formula; symmetry; case; functional; closest palladium–aluminum distance, charge state +1 [Å]; closest palladium–aluminum distance, charge state 0 [Å]
luzonite Ga3AlAs4; P-43m; interstitial Pd, an ordered alloy; HSE; 2.53; 2.45